1. Hf2Si (space group I4/mcm): DFT-r2SCAN SC transition temperature (mu star = 0.10) 0.00 K, SC transition temperature (mu star = 0.16) 0.00 K
2. PdAu2Zn2 (space group R-3m): DFT-r2SCAN SC transition temperature (mu star = 0.10) 0.00 K, SC transition temperature (mu star = 0.16) 0.00 K
3. Ca2Pt3ZnSi4 (space group P-4m2): DFT-r2SCAN SC transition temperature (mu star = 0.10) 2.3 K, SC transition temperature (mu star = 0.16) 0.85 K
4. CaGa2Al2 (space group I4/mmm): DFT-r2SCAN SC transition temperature (mu star = 0.10) 1.8 K, SC transition temperature (mu star = 0.16) 0.53 K
5. Pd5B2 (space group C2/c): DFT-r2SCAN SC transition temperature (mu star = 0.10) 0.10 K, SC transition temperature (mu star = 0.16) 0.00 K
6. B2 W0.5Mo0.5 (space group Pm-3m): PBEsol+SOC SC transition temperature (mu star = 0.10) 0.33 K, SC transition temperature (mu star = 0.16) 0.00 K
7. Sr2Pd2In (space group C2/c): DFT-r2SCAN SC transition temperature (mu star = 0.10) 0.00 K, SC transition temperature (mu star = 0.16) 0.00 K
8. Nb3Mo5 (space group Im-3m): DFT-r2SCAN SC transition temperature (mu star = 0.10) 0.00 K, SC transition temperature (mu star = 0.16) 0.00 K
9. BaCaMg17 (space group R3m): DFT-r2SCAN SC transition temperature (mu star = 0.10) 0.11 K, SC transition temperature (mu star = 0.16) 0.00 K
10. Zr5C3N2 (space group R-3m): DFT-r2SCAN SC transition temperature (mu star = 0.10) 1.5 K, SC transition temperature (mu star = 0.16) 0.18 K
11. LaAu2Si2 (space group I4/mmm): DFT-r2SCAN SC transition temperature (mu star = 0.10) 0.22 K, SC transition temperature (mu star = 0.16) 0.00 K
12. LaNi2Si (space group R-3m): DFT-r2SCAN SC transition temperature (mu star = 0.10) 0.30 K, SC transition temperature (mu star = 0.16) 0.00 K
13. Sc3PtGa5 (space group P-62m): DFT-r2SCAN SC transition temperature (mu star = 0.10) 0.00 K, SC transition temperature (mu star = 0.16) 0.00 K
14. W2NiB2 (space group Immm): PBEsol+SOC SC transition temperature (mu star = 0.10) 0.00 K, SC transition temperature (mu star = 0.16) 0.00 K
15. ScTe2 (space group Immm): DFT-r2SCAN SC transition temperature (mu star = 0.10) 0.88 K, SC transition temperature (mu star = 0.16) 0.19 K
16. Sr2Pt2Cu (space group Immm): PBEsol+SOC SC transition temperature (mu star = 0.10) 0.00 K, SC transition temperature (mu star = 0.16) 0.00 K